DFT results

We ran r²SCAN+rVV10 on iPrOH adsorbed on bare Ge(100), with buckled dimers (p(2×2)) (molecularly adsorbed at 0.78 per nm²) and found that its net charge of the adsorbed species by Bader partitioning is 0.03 e and its VL shift upon adsorption is -0.56 eV.
When one NO molecule in hydrogen-containing amorphous carbon (36 at.% H, cell formula C96H54) is calculated with rev-vdW-DF2 on r²SCAN+rVV10 geometries (remark: not checked against measurements; the glass is a bond-switching model; the search can miss sites where the gas takes an electron or reacts), the insertion energy at the most favorable site (from the gas phase, negative when bound, median across 5 cells) is -0.37 eV.
When the reaction Mo(EtCp)2* + O* → Mo(cyclo[C(CHCH3)CHCHCHCH])(EtCp)* + OH* on Mo(110) is calculated with RPBE//rev-vdW-DF2 (remark: the barrier may be too low, as DFT didn't follow the whole path), the reaction barrier referenced to the separately adsorbed reactants is 2.21 eV.
When I⁺ elimination from SiFClI⁺ in vacuum to yield SiFCl is calculated with ωB97M-V//ωB97X-D3(BJ) (remark: not checked against measurements), the ΔE_diss(0 K) is 3.63 eV.